{"compound": "Ag2MgFe2S5", "space_group": "Cmc2_1", "system": "anion: S", "method": "r2SCAN", "reaction energy for hydrolysis to H2S [eV per H₂O]": -0.65}
{"compound": "Rb2Cu4TeS3", "space_group": "P4/mmm", "system": "anion: S", "method": "r2SCAN", "reaction energy for hydrolysis to H2S [eV per H₂O]": 0.21}